Within GGA-PBEsol, La2Rh2Pd (P4/mbm) is found to have a volume per atom of 20.9 Å³ per atom.
In2GaTe2Se(100) (I4mm) (8.4-Å-thick slab) was studied in GGA-PBEsol, where its work function Φ equals 4.54 eV.
Within HSE06 hybrid DFT, MnNi4Si2Ge4 (I-42m) is found to have a calculated band-gap energy of 0.00 eV.
Within r2SCAN meta-GGA, a neutral Li interstitial in LiSrZnF6 (P312) (27-atom cell, from the pure elements) is found to have a formation energy of -6.25 eV.
Within SOGGA, YRhZn3Cd (R3m) (remark: doubtful: the gap is so narrow that the bands may be inverted) is found to have an electron band mass of 0.71 m₀.
RuIr3Si2 (Pmc21) was studied in r2SCAN+SOC, where its D(E) averaged from about 0.4 eV below to about 0.4 eV above E_F equals 0.490 states/eV per atom.
Within r2SCAN meta-GGA, substitutional zinc on the cobalt site (site 3 of 4) in Ta2Nb2RuCo7 (C2/m) (1 out of 21) is found to have a D(E) averaged from about 0.4 eV below to about 0.4 eV above E_F of 1.016 states/eV per atom, a spin polarization near the Fermi level of -7.78 % and a highest spin moment of any atom of 1.775 μ_B.
Within HSE06 hybrid DFT, Ba2Ca3Ag2(001) (C2/m) (8.8-Å-thick slab) is found to have a D(E) averaged from about 0.2 eV below to about 0.2 eV above E_F of 0.667 states/eV per atom.